The (100) surface of monoclinic Al6GaAg2 (space group C2/m, monoclinic) (12.7 Å slab) was studied in WC (remark: doubtful: it includes the strain energy of another functional's geometry), where its surface energy per unit area equals 1.1 J/m².
Within DFT (PBEsol), orthorhombic In3Al3P2As3Sb (space group Pmm2, orthorhombic) is found to have a formation energy from the elements of -0.3 eV atom⁻¹.
The (101) surface of tetragonal IrTaCa (space group P4/nmm, tetragonal) (11.2 Å slab) was studied in PET-OMAD-S (machine-learned potential), where its surface energy per unit area equals 1.5 J/m².
monoclinic Cd5Mg2S5Se2 (space group Cm, monoclinic) was studied in DFT (PBEsol), where its formation energy from the elements equals -0.8 eV atom⁻¹.
tetragonal CoIr4 (space group I4/m, tetragonal) was studied in DFT (r2SCAN), where its total magnetic moment per atom equals 0.5 Bohr magnetons per atom.
Within hybrid DFT (HSE06), a Co dopant on an Al site (Co(Al)) (6-fold site) in trigonal Al3Pt2 (space group P-3m1, trigonal) (1 of 18 replaced) is found to have a substitutional energy of 1.5 eV.
Within HSE06+BSE, fergusonite lutetium niobate (space group C2/c, monoclinic) (remark: doubtful) is found to have an E_b (lowest direct exciton) of 0.812 eV, a first bright exciton energy E_X of 4.888 eV and an index of refraction n at a wavelength of 589 nm accounting for electron-hole attraction of 2.265.
A neutral Cu vacancy in ScCu2Si (space group Cmcm) (32-atom cell, from the pure elements) was studied in SevenNet-0 (machine-learned potential), where its formation enthalpy equals 1.0 eV.
Within DFT (r2SCAN), a neutral Te-site vacancy (V(Te)) (site 2 of 3) in monoclinic Zn8S3Se2Te3 (space group Pm, monoclinic) (32-atom supercell, elemental reference states) (remark: doubtful: it includes the strain energy of another functional's geometry) is found to have a formation enthalpy of 3.1 eV.
Within rVV10, monoclinic ReW3S2Se6 (space group Pm, monoclinic) (remark: doubtful: the cell's symmetry or starting geometry may have kept it from a lower structure) is found to have a D(E) averaged from about 0.4 eV below to about 0.4 eV above E_F of 0.212 states/eV per atom.
A neutral Te-site vacancy (V(Te)) (5-fold site) in monoclinic SnPd2Te3Se3 (space group Cm, monoclinic) (27-atom supercell, elemental reference states) was studied in DFT (PBEsol), where its formation enthalpy equals 0.7 eV.
Within DFT (PBEsol), the (11-20) surface of rhombohedral NiCoRu2 (space group R-3m, rhombohedral) (5.2 Å slab) is found to have a mean nearest-neighbor separation of 2.438 angstrom, a geometric slab thickness excluding atomic radii of 3.619 angstrom and a smallest interatomic separation of 2.426 angstrom.
In2AlGa3Te5Se (space group Cm) was studied in PET-OMAD-S+D3(BJ) (machine-learned potential), where its bulk elastic modulus equals 31 GPa.
tetragonal Ga2Al4CrTi (space group P4/mmm, tetragonal) was studied in DFT (PBEsol), where its volume equals 15 Å3/atom.
Neutral Sb on the In site (Sb(In)) in tetragonal Al2InAs2Sb (space group I-4m2, tetragonal) (simulation box of 54 atoms) was studied in DFT (r2SCAN), where its average outward displacement of the defect's nearest neighbors equals 0.138 angstrom and its largest displacement magnitude among host-lattice atoms equals 0.139 angstrom.
The (0001) surface of rhombohedral ZrFe6Ge4 (space group R-3m, rhombohedral) (13.1 Å slab) was studied in DFT (PBEsol) (remark: not the ground state), where its total magnetic moment per atom equals 1.0 Bohr magnetons per atom.